Computed values

I4/mmm In(001) on P21 AsS2(100); r2SCAN+rVV10 (remark: this method failed a lab check: work of separation); ideal work of separation: 0.56 J m⁻²